Calculated properties

With DFT-HSE06, we obtain for tetragonal BeGeP2 in I-42d, tetragonal a calculated energy gap of 1.62 eV. With DFT-HSE06, we obtain for monoclinic CuC6H10O4N2·2H2O in P2_1, monoclinic a calculated energy gap of 3.91 eV. Calculations on hexagonal LiScO2 in P6_3/mmc, hexagonal with DFT-r2SCAN yield a calculated energy gap of 3.21 eV. With DFT-HSE06, we obtain for orthorhombic CuAlTeSe in I2_12_12_1, orthorhombic a calculated energy gap of 1.83 eV.